[MACE-MPA-0 (machine-learned potential)] Mg2HgIn2Pb in Pm (remark: without LO-TO splitting): maximum zone-center phonon frequency (no LO-TO splitting) = 175 cm^-1